First-principles data

- ordered HfPtZn$_{0.75}$Hg$_{0.25}$ [P-1]: PBEsol transverse wave speed c$_{T}$ in a polycrystalline solid 1.964 km s⁻¹, Θ$_{D}$ (elastic) 254.6 K
- MgCdHgSe$_{3}$ [Cm]: PBEsol transverse wave speed c$_{T}$ in a polycrystalline solid 1.600 km s⁻¹, Θ$_{D}$ (elastic) 177.5 K
- Ag$_{2}$CdGeSe$_{2}$S$_{2}$ [C2]: PET-MAD-S 1.6+D3(BJ) (machine-learned potential) transverse wave speed c$_{T}$ in a polycrystalline solid 1.543 km s⁻¹, Θ$_{D}$ (elastic) 179.8 K
- Hf$_{3}$Ti$_{6}$CN$_{2}$ [C2/m]: PBEsol transverse wave speed c$_{T}$ in a polycrystalline solid 3.312 km s⁻¹, Θ$_{D}$ (elastic) 447.1 K
- ordered GaP$_{0.25}$As$_{0.75}$ [Pm]: r²SCAN transverse wave speed c$_{T}$ in a polycrystalline solid 3.140 km s⁻¹, Θ$_{D}$ (elastic) 369.2 K
- InGaNAs [Pm]: PBEsol transverse wave speed c$_{T}$ in a polycrystalline solid 2.260 km s⁻¹, Θ$_{D}$ (elastic) 284.0 K
- Sr$_{2}$IrCd [Cm]: PBEsol transverse wave speed c$_{T}$ in a polycrystalline solid 1.165 km s⁻¹, Θ$_{D}$ (elastic) 120.2 K
- Ca$_{2}$WSe$_{5}$ [C2]: PBEsol transverse wave speed c$_{T}$ in a polycrystalline solid 0.931 km s⁻¹, Θ$_{D}$ (elastic) 102.8 K
- ordered Zn$_{0.25}$Cd$_{0.25}$Hg$_{0.5}$Se$_{0.25}$S$_{0.5}$Te$_{0.25}$ [Pm]: PBEsol transverse wave speed c$_{T}$ in a polycrystalline solid 1.548 km s⁻¹, Θ$_{D}$ (elastic) 174.1 K
- Cs$_{2}$Cd$_{2}$SnTe$_{4}$ [C2/m]: PBEsol transverse wave speed c$_{T}$ in a polycrystalline solid 1.478 km s⁻¹, Θ$_{D}$ (elastic) 147.0 K
- CsRb4ICl4 [Imm2]: PET-OMAD-S (machine-learned potential) transverse wave speed c$_{T}$ in a polycrystalline solid 1.460 km s⁻¹, Θ$_{D}$ (elastic) 143.0 K
- SrAg$_{2}$Ga [R-3m]: r²SCAN transverse wave speed c$_{T}$ in a polycrystalline solid 1.862 km s⁻¹, Θ$_{D}$ (elastic) 213.4 K